First-principles data

Within r2SCAN+rVV10, an MFM capacitor of tetragonal (P4mm) BaTiO3 (001) with its Ni-terminated NiAl(001) top and bottom electrodes shorted (17-cation-layer film, TiO2 termination, CsCl-structured NiAl strained to the film lattice, abrupt monodomain model, polarization pointing from the first layer to the last) (remark: not checked against measurements) is found to have an avg. cation Bader charge, cation plane no. 13 of 2.29 e, an avg. cation Bader charge, cation plane no. 14 of 1.56 e, an avg. cation Bader charge, cation plane no. 15 of 2.28 e, an avg. cation Bader charge, cation plane no. 16 of 1.56 e and an avg. cation Bader charge, cation plane no. 17 of 2.07 e.
an MFM capacitor of tetragonal (P4mm) BaTiO3 (001) with its Co-terminated CoAl(001) top and bottom electrodes shorted (17-cation-layer film, TiO2 termination, CsCl-structured CoAl strained to the film lattice, abrupt monodomain model, polarization pointing from the first layer to the last) was studied in r2SCAN+rVV10 (remark: not checked against measurements), where its avg. cation Bader charge, cation plane no. 13 equals 2.30 e, its avg. cation Bader charge, cation plane no. 14 equals 1.56 e, its avg. cation Bader charge, cation plane no. 15 equals 2.30 e, its avg. cation Bader charge, cation plane no. 16 equals 1.57 e and its avg. cation Bader charge, cation plane no. 17 equals 2.04 e.
ferroelectric t-BaTiO3(001) (P4mm) between (001)-oriented iron plates with no voltage across them (17 cation planes thick, ending in TiO2, bcc Fe strained to fit the film, abrupt single-domain model, planes counted from the interface that the polarization points away from) was studied in r2SCAN+rVV10 (remark: not checked against measurements), where its avg. cation Bader charge, cation plane no. 13 equals 2.29 e, its avg. cation Bader charge, cation plane no. 14 equals 1.56 e, its avg. cation Bader charge, cation plane no. 15 equals 2.28 e, its avg. cation Bader charge, cation plane no. 16 equals 1.57 e and its avg. cation Bader charge, cation plane no. 17 equals 1.94 e.
a shorted capacitor of tetragonal (P4mm) KNbO3 (001) between Al(001) electrodes (16 cation planes thick, ending in NbO2 below and KO above, fcc Al strained to fit the film, abrupt single-domain model, polarized toward the top interface, planes counted from the interface that the polarization points away from) was studied in r2SCAN+rVV10 (remark: not checked against measurements; an electrode reconstructed), where its avg. cation Bader charge, cation plane no. 13 equals 2.82 e, its avg. cation Bader charge, cation plane no. 14 equals 0.83 e, its avg. cation Bader charge, cation plane no. 15 equals 2.81 e and its avg. cation Bader charge, cation plane no. 16 equals 0.78 e.
a shorted MIM structure with TiN(001) plates and a (001)-oriented P4mm PbTiO3 insulator (17 cation planes thick, ending in PbO, rock-salt TiN strained to fit the film, abrupt single-domain model, planes counted from the interface that the polarization points away from) was studied in r2SCAN+rVV10 (remark: not checked against measurements; the electrode is strained by up to 8.1%), where its avg. cation Bader charge, cation plane no. 13 equals 1.43 e, its avg. cation Bader charge, cation plane no. 14 equals 2.28 e, its avg. cation Bader charge, cation plane no. 15 equals 1.42 e, its avg. cation Bader charge, cation plane no. 16 equals 2.26 e and its avg. cation Bader charge, cation plane no. 17 equals 1.03 e.
Within r2SCAN+rVV10, ferroelectric t-PbTiO3(001) (P4mm) between (001)-oriented platinum plates with no voltage across them (17 cation planes thick, ending in TiO2, at -2% biaxial strain, fcc Pt strained to fit the film, abrupt single-domain model, planes counted from the interface that the polarization points away from) (remark: not checked against measurements) is found to have an avg. cation Bader charge, cation plane no. 13 of 2.27 e, an avg. cation Bader charge, cation plane no. 14 of 1.42 e, an avg. cation Bader charge, cation plane no. 15 of 2.27 e, an avg. cation Bader charge, cation plane no. 16 of 1.44 e and an avg. cation Bader charge, cation plane no. 17 of 2.12 e.
a shorted MIM structure with TiN(001) plates and a (001)-oriented P4mm BaTiO3 insulator (16 cation planes thick, ending in TiO2 below and BaO above, rock-salt TiN strained to fit the film, abrupt single-domain model, polarized toward the top interface, planes counted from the interface that the polarization points away from) was studied in r2SCAN+rVV10 (remark: not checked against measurements; the electrode is strained by up to 6.1%), where its avg. cation Bader charge, cation plane no. 13 equals 2.29 e, its avg. cation Bader charge, cation plane no. 14 equals 1.56 e, its avg. cation Bader charge, cation plane no. 15 equals 2.26 e and its avg. cation Bader charge, cation plane no. 16 equals 1.53 e.
Within r2SCAN+rVV10, a short-circuited SrRuO3/BaTiO3/SrRuO3 (001) capacitor with a tetragonal P4mm film and RuO2-terminated electrodes (17 cation planes thick, ending in BaO, cubic perovskite SrRuO3 strained to fit the film, abrupt single-domain model, with Pb in place of all the outermost cations at its top interface, polarized away from the top interface, planes counted from the interface that the polarization points away from) (remark: not checked against measurements) is found to have an avg. cation Bader charge, cation plane no. 13 of 1.56 e, an avg. cation Bader charge, cation plane no. 14 of 2.30 e, an avg. cation Bader charge, cation plane no. 15 of 1.56 e, an avg. cation Bader charge, cation plane no. 16 of 2.28 e and an avg. cation Bader charge, cation plane no. 17 of 1.56 e.
Within r2SCAN+rVV10, a short-circuited SrRuO3/PbTiO3/SrRuO3 (001) capacitor with a tetragonal P4mm film and RuO2-terminated electrodes (21 cation planes thick, ending in PbO, cubic perovskite SrRuO3 strained to fit the film, abrupt single-domain model, planes counted from the interface that the polarization points away from) (remark: not checked against measurements) is found to have an avg. cation Bader charge, cation plane no. 13 of 1.43 e, an avg. cation Bader charge, cation plane no. 14 of 2.30 e, an avg. cation Bader charge, cation plane no. 15 of 1.43 e, an avg. cation Bader charge, cation plane no. 16 of 2.30 e, an avg. cation Bader charge, cation plane no. 17 of 1.43 e and an avg. cation Bader charge, cation plane no. 18 of 2.30 e.
Within r2SCAN+rVV10, a shorted capacitor of tetragonal (P4mm) BaTiO3 (001) between Ir-ended IrAl(001) electrodes (17 cation planes thick, ending in BaO, CsCl-type IrAl strained to fit the film, abrupt single-domain model, planes counted from the interface that the polarization points away from) (remark: not checked against measurements; the electrode is strained by up to 6.2%) is found to have an avg. cation Bader charge, cation plane no. 13 of 1.57 e, an avg. cation Bader charge, cation plane no. 14 of 2.28 e, an avg. cation Bader charge, cation plane no. 15 of 1.57 e, an avg. cation Bader charge, cation plane no. 16 of 2.26 e and an avg. cation Bader charge, cation plane no. 17 of 1.53 e.